Calculated properties

amorphous InGaZnO4, O atom (bonded to 1 In, 1 Ga and 1 Zn at 1.85 to 2.11 Å), defect-free, quenched sample 7
functional: r2SCAN with semicore states
remark: such values missed their lab check; a learned potential made the glass
C_Q(¹⁷O): 5.85 MHz